compound, space group, case, functional, calculated lowest direct bandgap [eV], experimental value
Ge3Si7, Imm2, +1% uniaxial strain along [010], DFT-PBEsol, 0.268, -
Cd2SiO4, I-42d, on the lattice of Zn2SiO4, PBEsol+D3(BJ), 1.729, -
Ca2PdSe, R-3m, -, DFT (r2SCAN), 0.582, -
2H-zinc selenide, -, at 2 GPa, DFT-PBEsol, 1.390, "ZnSe (wurtzite, P63mc) at ambient pressure: band gap 2.83 eV (300 K)"
monoclinic Ba2CdB2O6, C2/m, uniaxial strain ε = +3% along [010], hybrid DFT (HSE06), 5.077, -
orthorhombic Mg2Cd3Se2Te3, Imm2, -, DFT (LDA), 0.833, -
hexagonal hydrogen, P6_3/mmc, -, sX-LDA, 8.824, "H2 (solid, P63/mmc): optical gap 10.9 eV (electronic excitation threshold at zero pressure)"
theta-alumina, C2/m, -, MS-B86bl, 5.329, "Al2O3 (α, R-3c): band gap 8.7 eV (single crystal)"
Si4S7O, P1, -, AM05, 2.931, -
SrC2, P42/mnm, -, GW (G0W0 from PBE), 4.614, -
triclinic CsSiS3, P-1, uniaxial strain ε = -0.75% along [100], optB88-vdW, 2.450, -
zinc-blende SiGe, F-43m, at 1.5 GPa, r2SCANh, 2.858, -